First-principles data

| crystal | system | method | remark | relative energy (polar phase set to zero) [meV per 4-atom cell] |
|---|---|---|---|---|
| two-dimensional SiSe monolayer with the SnS-type lattice | undistorted form, cell fixed to the polar phase | r2SCAN+rVV10 | not checked against measurements; the gap closes away from the polar form, so it's sensitive to the k-mesh; the gap closes, so it's sensitive to the k-mesh | 1114.29 |
| monolayer of SnS-type PbGeSe2 whose upper sublayer holds Ge and Se and whose lower sublayer holds Pb and Se | with the polar displacement along the diagonal, on its own relaxed lattice | r2SCAN+rVV10 | not checked against measurements | 33.77 |
| SnS-type SnGeSSe monolayer with Ge and Se on top and Sn and S on the bottom | zigzag polar variant, lattice held at that of the polar form | DFT-PBEsol | not checked against measurements | 15.97 |
| an SnS-type monolayer of PbSnSeTe (Sn and Te above, Pb and Se below) | in a form with no polar shift, on the polar form's lattice | DFT (LDA) | not checked against measurements; it has no polar well | 0.00 |